tetragonal niobium monoarsenide [I41md, No. 109], freestanding 1.81-nm-thick (112)-oriented thin film, 16 atomic layers thick, inequivalent surfaces, Nb termination on top, current in the [11-1] direction at 300 K | PBEsol on rescaled r2SCAN geometries (remark: not checked against measurements; functionals differ widely on its moments) | ballistic Landauer conductance per unit width at μ − EF = -0.2 eV: 2.65 G₀/nm | ballistic Landauer conductance per unit width at μ − EF = -0.1 eV: 3.65 G₀/nm | ballistic Landauer conductance per unit width at μ − EF = +0.1 eV: 3.56 G₀/nm | ballistic Landauer conductance per unit width at μ − EF = +0.2 eV: 4.51 G₀/nm
(111) face of bare nickel, ordered monolayer of the carboxylic acid C3H6O2 (R-COOH → RCOO* + ½ H2, R = ethyl), Γ = 4.81 molecules nm⁻², 1/cell | BEEF-vdW on rev-vdW-DF2 geometries (remark: this kind of calculation missed its lab check; such changes were mostly too negative) | work function shift ΔΦ on coating: -1.34 eV
cubic BN (F-43m) with Be on 6.25% of the B sites (5.3×10²¹ cm⁻³), periodic array of neutral dopants, at the undoped r2SCAN lattice, no spin-orbit coupling | TASK on r2SCAN geometries (remark: not checked against measurements) | doping-induced valence band edge shift (aligned at the host cores): 0.195 eV | band-unfolding weight of the VBM state: 95 % | Be character of the VBM: 2.2 % | shift of the conduction band minimum on doping, referenced to the host atomic cores: 0.221 eV | Bloch spectral weight of the CB edge: 99 % | fraction of the conduction band edge state on beryllium: 2.9 %
CuAl2 [I4/mcm], Cd migration by the vacancy mechanism, on Al's site, paired with a vacancy of Al, rich limits set by the pure elements or spontaneous vacancies, ignoring other compounds | DFT (r2SCAN) (remark: this method missed its lab check; an upper bound; diffusion in real samples may be far faster) | activation energy of diffusion with equilibrium vacancies, Cu-rich: 1.58 eV | activation energy of diffusion with equilibrium vacancies, Al-rich: 1.82 eV
HfZrO4 [Pc], Al on Hf's site next to Ga on Hf's site, polar orthorhombic phase, Hf and Zr in alternate (001) planes, charge -2, atom: O with 1 Al at 1.86 Å and 2 Zr at 2.01 to 2.16 Å, 1.9 Å from the defect | HSE06 ΔSCF on r2SCAN geometries (remark: such values missed their lab check) | O 1s core-level shift relative to the same site in the perfect crystal: -1.11 eV | O 1s BE shift referenced to the mean over O sites in the pristine host: -0.87 eV
InGaZnO4 (amorphous, surface OH: 6.9 nm⁻²), band of the antisymmetric C-H stretch of CH3 bonded to N (the lower in wavenumber of 2 such; 2 modes per cell) at the reacting site before the step O-H* + O-SiMe2(NMe2)* → (O)2SiMe2* + HNMe2 (earlier: SiMe2(NMe2)2 binds at O-H and loses NMe2 as HNMe2), A_cell = 1.2 nm² | DFT (PBEsol) (remark: one small patch, and a learned potential made the glass) | mean length of the bonds involved in the stretch: 1.107 Å
α-aluminum(III) oxide, nearest-neighbor Zn(Al)–C(O) pair, charge -1, spin 1, about C1 symmetry, nucleus: Al with 5 O at 1.87 to 2.01 Å and 1 C at 1.91 Å, 1.91 Å from the atom with the most spin | r2SCAN on HSE06 geometries (remark: the isotropic part lacks core polarization) | ²⁷Al isotropic hyperfine coupling constant: -29.6 MHz | axial part b of the aluminum-27 hyperfine interaction (A∥ = A_iso + 2b): 1.05 MHz
reactant complex of the gas-phase abstraction Sc(Me-amd)3 + OH → Sc(CH3NC(CH2)NCH3)(Me-amd)2 + H2O, doublet; Me-amd: N,N'-dimethylacetamidinate | r2SCAN-D4//ωB97X-D3(BJ) (remark: not checked against measurements) | relative enthalpy at 298 K (vs. separated reactants): -160.4 kJ/mol
H3PO4-mediated Hf–O bond scission in the HfO2 model cluster Hf(OH)3-OHf(OH)3 in water, 1 explicit waters added, 1 mol/L etchant, incoming group attaches to the metal first | r2SCAN-D4/SMD//B3LYP-D4 (remark: this method missed its lab check; includes the metal's uptake of water; the metal may hold too few waters; forms with a further bridge, which can be much lower, were left out) | ΔG_TS4 relative to the sum of the isolated reactants (Hf-O scission, T = 25 °C): -71.1 kJ/mol | Gibbs free energy of the product complex relative to the separated reactants at 25 °C: -77.3 kJ/mol
monolayer boron phosphide on a polar monolayer of α-In2Se3-type Ga2S3, 2×2 on √3×√3 cells, rotated by 30°, the polar layer strained to fit, the polar layer's dipole away from boron phosphide, which lies on its sixfold side | rev-vdW-DF2 with spin-orbit coupling (remark: not checked against measurements; rough, as the gap is nearly or fully closed) | VBM relative to the vacuum level above, at K of the folded supercell Brillouin zone: -5.354 eV | VBM weight on layer 1 from the bottom: 11 % | VBM weight on layer 2 from the bottom: 89 % | E_CBM − E_vac (top-side vacuum, Γ of the supercell BZ): -5.335 eV | CBM weight on layer 1 from the bottom: 100 % | CBM weight on layer 2 from the bottom: 0.00 %
OH/H-terminated Si(100)-(2×1) (one of each per dimer, all OH on the same side of the dimer row), surface Si atom (bonded to H and 2 Si, and to O of the adsorbate; 1.5 Å below the adsorbate-free surface's top heavy atom) beside reacted SO2 (inserted into a surface Si-Si bond), coverage = 0.85/nm2 | HSE06 ΔSCF on r2SCAN+rVV10 geometries (remark: its lab check passed, but had no case like this; the surface is metastable, as it has a lower form; other products may be lower) | Si 2p3/2 BE (vs. E_vac of the adsorbate-free surface, one-point calibration to experiment): 104.81 eV | Si 2p3/2 CLS relative to the substrate component: 1.12 eV
amorphous In-Ga-Zn oxide (In:Ga:Zn = 1:3:2), O atom (bonded to 1 In, 2 Ga and 1 Zn; to 1 In, 1 Ga and 1 Zn without the defect; 3.60 Å from the defect) at an O vacancy holding one H (charge +1; as H on metal; the missing O was bonded to 2 Ga and 2 Zn; nearest metals Zn at 1.7 Å, Ga at 1.9 Å, Ga at 2.3 Å, Zn at 2.4 Å and Ga at 3.4 Å) | LAK on r2SCAN geometries (remark: such values missed their lab check; a learned potential made the glass) | C_Q(¹⁷O): -2.75 MHz
reaction Mo(PhEt)2* → Mo(PhEt)* + PhEt* on Mo(110) precovered with 4.6 O per nm², 1.75 nm² cell, PhEt: ethylbenzene | rev-vdW-DF2 (remark: this method missed its lab check on clean surfaces' barriers; the path may rise further; any barrier to entering the layer is left out; only an estimate, as no saddle converged) | apparent activation energy relative to the gas-phase reactant: -0.93 eV
H-terminated Ge(111) surface, one H atop each top Ge atom, after F substitution of 4.8 H nm⁻², A = 1.25 nm² per surface cell | r2SCAN+rVV10 (remark: from a provisional projection) | mean F-Ge ICOHP for added F bonded to 1 Ge: -6.85 eV | mean ICOBI per F–Ge bond, added F with 1 Ge neighbours: 0.67
splitting of adsorbed CN into adsorbed carbon and adsorbed N on Al-terminated Ni2Al3(10-11) | harmonic transition-state theory on rev-vdW-DF2 (remark: this method missed its lab check on barriers) | decadic logarithm of the forward rate coefficient in s⁻¹ at 200 °C: -4.9 | decadic logarithm of the forward rate coefficient in s⁻¹ at 300 °C: -1.8 | decadic logarithm of the forward rate coefficient in s⁻¹ at 400 °C: 0.4 | log10(k_rev/s⁻¹) at 300 °C, per site at unit coverages: -18.2
orthorhombic titanium disilicide [Fddd, No. 70], Sb(i) defect | DFT (r2SCAN) (remark: not checked against measurements; it pushes an atom of Si off its site) | solution energy of Sb relative to bulk Sb: 3.27 eV